compound; symmetry; functional; energy relative to the R-3m structure [meV/atom]
SiP; P3̄m1; rev-vdW-DF2; 4.81
Bi₂Se₂Te; Immm; GFN1-xTB (tight binding); 72.14